Computed values

Mn<sub>2</sub>CuAgIn<sub>8</sub> (P422, #89)
functional: PW91
net spin moment: 0.01 Bohr magnetons per atom

GdScO<sub>3</sub> (P3m1, #156), on the lattice of GdLuO3
functional: PBEsol
net spin moment: 1.40 Bohr magnetons per atom

Ni2ReSn (Fm-3m), on the lattice of Ni2MnSn
functional: PBE
net spin moment: 0.37 Bohr magnetons per atom

Mn<sub>3</sub>FeSi<sub>2</sub>O<sub>8</sub> (P2<sub>1</sub>, #4)
functional: r2SCAN
net spin moment: 0.07 Bohr magnetons per atom

L10 NiFe
functional: r2SCAN
net spin moment: 1.73 Bohr magnetons per atom
lab value: Fe0.5Ni0.5 (alloy, Fm-3m): saturation moment per atom 1.56 μB (single crystal, 300 K, disordered, volume magnetization)

La3TiAl2O9 (P4/mmm), +3% biaxial strain in the (001) plane, other dimensions held
functional: PBEsol
net spin moment: 0.05 Bohr magnetons per atom

G-phase Zr<sub>6</sub>Ni<sub>16</sub>Si<sub>7</sub>
functional: PBE
net spin moment: 0.00 Bohr magnetons per atom

FePtNi<sub>2</sub> (P-6m2, #187), +2.4% uniaxial strain along [1-100]
functional: LDA
net spin moment: 1.03 Bohr magnetons per atom

Fe2GaO4 (Imma)
functional: PBE
net spin moment: 0.06 Bohr magnetons per atom
lab value: Fe2GaO4 (spinel, Fd-3m): saturation moment per atom 0.667 μB (slowly cooled)

HfTiV<sub>2</sub>O<sub>8</sub> (Imm2, #44), +0.8% biaxial strain in the (001) plane
functional: LDA
net spin moment: 0.17 Bohr magnetons per atom

RuIr (Pm-3m, #221)
functional: PBE
net spin moment: 0.58 Bohr magnetons per atom

Cr3SnN (R-3m), -1% biaxial strain in the (11-20) plane
functional: MS2
net spin moment: 0.00 Bohr magnetons per atom

layered Li<sub>2</sub>MnO<sub>3</sub>, +1.5% uniaxial strain along [100], other dimensions held
functional: PBEsol
remark: not the ground state
net spin moment: 0.50 Bohr magnetons per atom

CaCu5-type LaNi<sub>5</sub>, at 8 GPa
functional: PBEsol
remark: doubtful
net spin moment: 0.19 Bohr magnetons per atom

VFeI6, sheet
functional: PBEsol
remark: doubtful
net spin moment: 0.38 Bohr magnetons per atom

MnNiB3O7 (Cmme, no. 67)
functional: PBE+U
net spin moment: 0.50 Bohr magnetons per atom

MnFeSSe, free-standing 2D crystal, -1.2% uniaxial strain in its plane, at right angles to a shortest lattice vector
functional: LDA
remark: doubtful
net spin moment: 0.31 Bohr magnetons per atom

KFeHf<sub>2</sub>F<sub>11</sub> (Cm, #8)
functional: PBE+U
net spin moment: 0.27 Bohr magnetons per atom

LaTiAl<sub>2</sub>O<sub>6</sub> (I-42m, #121)
functional: LDA
net spin moment: 0.10 Bohr magnetons per atom

PdCo3 (R-3m), -1.5% biaxial strain in the (0001) plane
functional: rSCAN
net spin moment: 1.49 Bohr magnetons per atom

LaFeO<sub>3</sub> (R-3c, #167), at 3 GPa
functional: SCAN
net spin moment: 0.80 Bohr magnetons per atom
lab value: LaFeO3 (orthorhombic perovskite, Pnma) at ambient pressure: saturation moment per atom 0.0088 μB (single crystal, in a saturating field, weak ferromagnetic moment of canted antiferromagnet, bulk)

LuNiBi (F-43m, #216), on the lattice of LuNiSb
functional: PBE+U
net spin moment: 0.00 Bohr magnetons per atom

VSnS<sub>4</sub> (P2/m, #10), +1.5% biaxial strain in the (100) plane
functional: LDA
remark: not the ground state
net spin moment: 0.00 Bohr magnetons per atom

InVTe3 (P3m1), -2% biaxial strain in the (0001) plane
functional: PBE+D3(BJ)
net spin moment: 0.40 Bohr magnetons per atom

AgFeSi2O6 (C2/c)
functional: r2SCAN
net spin moment: 0.00 Bohr magnetons per atom

Fe<sub>3</sub>Ni<sub>3</sub>O<sub>8</sub> (Imm2, #44), -0.8% uniaxial strain along [001]
functional: PBEsol
remark: doubtful
net spin moment: 0.43 Bohr magnetons per atom

CdNi<sub>3</sub>O<sub>4</sub> (Pm-3m, #221)
functional: PBEsol
remark: doubtful
net spin moment: 0.20 Bohr magnetons per atom

CoAgAl<sub>2</sub> (P4/mmm, #123), -1% uniaxial strain along [001]
functional: r2SCAN
net spin moment: 0.17 Bohr magnetons per atom

MnFePt2 (I-4m2), -0.5% uniaxial strain along [001]
functional: PBE
net spin moment: 0.14 Bohr magnetons per atom

fcc Fe
functional: PBE
remark: not the ground state
net spin moment: 1.06 Bohr magnetons per atom
lab value: Fe (fcc, Fm-3m): saturation moment per atom 2.5 μB (film, metastable fcc, epitaxial, high-spin, lattice constant 3.65 A)

NiO, free-standing 2D crystal, -1.5% biaxial strain in its plane
functional: HSE03
remark: doubtful: the cells may be in different spin or electronic states, so their differences needn't come from the stated change
net spin moment: 0.00 Bohr magnetons per atom

Ta<sub>3</sub>Mn<sub>2</sub>B (P4<sub>1</sub>32, #213)
functional: PBE
net spin moment: 0.00 Bohr magnetons per atom